Computed values

A neutral vacant F site (Vac_F) (2-fold site) in Ag2AuGaF6 (space group C2/m, no. 12) (supercell of 30 atoms) was studied in HSE06 hybrid DFT, where its calculated widest gap near the Fermi level equals 1.255 eV and its calculated gap between filled and empty levels equals 0.000 eV.